DFT results

[DFT-r2SCAN] Hf3TaC2As2 in P3m1, No. 156: avg. Bader charge (Hf) = 1.83 e, avg. Bader charge (Ta) = 1.64 e, avg. Bader charge (C) = -2.17 e, avg. Bader charge (As) = -1.40 e
[DFT-r2SCAN] PtCOCl2 in P42/m: Eg (r2SCAN, no SOC) = 1.80 eV
[DFT-r2SCAN] Ba4In3Sn in Pmm2, No. 25: E_f = -0.63 eV per atom
[DFT-r2SCAN] AgMgRhF6 in P-31c, No. 163: number of electrons in occupied 4d states per Ag atom = 9.9, silver 4d band centre (filled states only, valence band top at zero) = -0.89 eV, number of electrons in occupied 4d states per Rh atom = 7.1, rhodium 4d band centre (filled states only, valence band top at zero) = -2.14 eV, number of electrons in occupied 2p states per F atom = 5.7, fluorine 2p band centre (filled states only, valence band top at zero) = -4.76 eV
[r²SCAN+rVV10] CsAcMnS4 in P21/m, No. 11: principal EFG component Vzz at the Cs site = 5.41 ×10²¹ V/m², Cs quadrupolar asymmetry parameter ηQ = 0.78, unsigned quadrupole coupling constant (QCC) of Cs = 0.449 MHz, highest ν_NQR(Cs) = 0.090 MHz, principal EFG component Vzz at the Mn site = -4.38 ×10²¹ V/m², Mn quadrupolar asymmetry parameter ηQ = 0.92
[DFT-r2SCAN] Cu2AuAlSe4 in I-42m, No. 121: density of states at the Fermi energy including spin-orbit interaction = 0.75 per eV per atom
[r²SCAN+rVV10] Sr4UN4 in C2/m, No. 12: minimum U–N interatomic distance = 2.02 Å, minimum Sr–N interatomic distance = 2.52 Å
[DFT-r2SCAN] HfP2O7 in Pnnm, No. 58: m*_DOS (electrons) = 0.84 m_0, Nc at room temperature = 1.9e+19 cm⁻³, energy distance from the lowest conduction band to the next = 0.18 eV, mh* = 2.8 m_0, density of states effective mass of holes = 3.3 m_0, effective valence band density of states (300 K) = 1.5e+20 cm⁻³
[DFT-r2SCAN] V6InGe in Pm-3, No. 200: free-carrier plasma frequency = 1.92 eV, rms Fermi velocity ⟨v_F²⟩^(1/2) = 1.45 ×10⁵ m/s, ρ0 × λ = 21.3 ×10⁻¹⁶ Ω m²
[r²SCAN+rVV10] BaTeSe in C2: average Bader volume of Ba = 28.6 Å³, average Bader volume of Te = 43.4 Å³, average Bader volume of Se = 38.4 Å³
[DFT-r2SCAN] Li2Cu2O(SO4)2 in P42, No. 77: magnetic moment per atom = 0.00 μB/atom
[DFT-r2SCAN] KCuC2 in P42/mmc, No. 131: unsigned quadrupole coupling constant (QCC) of Cu = 101 MHz, highest ν_NQR(Cu) = 50.6 MHz, principal EFG component Vzz at the C site = -5.30 ×10²¹ V/m², C quadrupolar asymmetry parameter ηQ = 0.05
[DFT-r2SCAN] Cr2FeN in Cmcm, No. 63: avg. Bader charge (Cr) = 0.83 e, avg. Bader charge (Fe) = -0.13 e, avg. Bader charge (N) = -1.53 e
[DFT-r2SCAN] Y4Pd3Pt in Pm, No. 6: elastic modulus c46 = -0.1 GPa
[DFT-r2SCAN] Ag2AuIn in I4/mmm, No. 139: free-carrier plasma frequency = 8.23 eV, rms Fermi velocity ⟨v_F²⟩^(1/2) = 13.4 ×10⁵ m/s, ρ0 × λ = 10.0 ×10⁻¹⁶ Ω m², minimum plasma frequency = 7.41 eV, maximum plasma energy ħω_p = 8.61 eV, product of resistivity and electron mean free path along the most favourable axis = 9.26 ×10⁻¹⁶ Ω m²
[r²SCAN+rVV10] C6H9BrN2O6P2 in P-1, No. 2: elastic modulus c45 = -2.7 GPa, elastic modulus c46 = -6.1 GPa, elastic modulus c56 = 1.6 GPa
[DFT-HSE06] rutile VO2: largest sphere-integrated V moment magnitude = 0.80 μB
[r²SCAN with spin–orbit coupling] Rb2Cd2SeS2 in C2/m, No. 12: r2SCAN+SOC band gap = 1.27 eV
[DFT-r2SCAN] ScAuSb2 in P4/nmm: minimum Au–Sb interatomic distance = 2.87 Å, Sb–Sb nearest-neighbor distance = 3.00 Å, minimum Sc–Sb interatomic distance = 3.08 Å
[DFT-HSE06] Li5AlSi2O8 in C2, No. 5: calculated minimum direct energy gap = 6.63 eV, calculated Eg^SOC = 6.59 eV
[r²SCAN+rVV10] RbGaCl4 in Pnma, No. 62: principal EFG component Vzz at the Rb site = -2.36 ×10²¹ V/m², Rb quadrupolar asymmetry parameter ηQ = 0.13, unsigned quadrupole coupling constant (QCC) of Rb = 7.62 MHz, highest ν_NQR(Rb) = 3.82 MHz, principal EFG component Vzz at the Ga site = -0.81 ×10²¹ V/m², Ga quadrupolar asymmetry parameter ηQ = 0.48
[DFT-r2SCAN] Ba2In7Sn in P-4m2, No. 115: elastic modulus c11 = 50.0 GPa, elastic modulus c12 = 38.4 GPa, elastic modulus c13 = 28.4 GPa, elastic modulus c33 = 69.8 GPa, elastic modulus c44 = 25.2 GPa, elastic modulus c66 = 16.7 GPa
[r²SCAN+U shifted to the HSE06 gap] CsCeCo2F8 in R-3, No. 148: long-wavelength limit of the optical refractive index n∞ = 1.49, ε_inf = 2.21, n at 589 nm = 1.50, long-wavelength birefringence = 0.002, optical anisotropy Δn (589 nm) = 0.004, Abbe no. = 69
[r²SCAN+U shifted to the HSE06 gap] Rb3Ag2UCl9 in C2/m: calculated onset–gap separation (E_onset − E_gap) = 0.10 eV, direct absorption edge (α = 10 μm⁻¹) = 4.82 eV, direct contribution to the absorption coefficient at 589 nm = 0.00 per μm, limiting efficiency of a 0.5-micrometre-thick solar cell based on the direct absorption spectrum = 16.1 %
[r²SCAN+rVV10] Cs3TbEr2Se6 in C2/m, No. 12: E_f = -2.04 eV per atom
[DFT-r2SCAN] Pd2AsSe3 in C2/m: ρλ figure of merit along the worst transport axis = 34.7 ×10⁻¹⁶ Ω m²
[DFT-r2SCAN] Fe4NiPt in Pmmm, No. 47: magnetic moment per atom = 2.17 μB/atom
[r²SCAN+U] Rb2Pu2O7 in Imma, No. 74: magnetic moment per atom = 0.36 μB/atom
[r²SCAN+rVV10] ordered Ge0.75Si0.25Te in Pmn21, No. 31: hole effective mass along a = 0.042 m_0, hole effective mass along b = 0.052 m_0, hole effective mass along c = 0.81 m_0
[r²SCAN with spin–orbit coupling] Cs2CeSnS4 in P2/m: spin splitting of the valence band = 0.00 meV, α (VB spin splitting) = 0.00 eV Å, conduction-band spin splitting = 0.00 meV, conduction-band spin-splitting coefficient α = 0.00 eV Å
[DFT-r2SCAN] La3AgAl3Si2 in P-62m, No. 189: elastic modulus c11 = 85.0 GPa, elastic modulus c12 = 66.6 GPa, elastic modulus c13 = 54.0 GPa, elastic modulus c33 = 146 GPa, elastic modulus c44 = 69.3 GPa
[DFT-r2SCAN] Rh2VIn in I4/mmm, No. 139: E_f = -0.42 eV per atom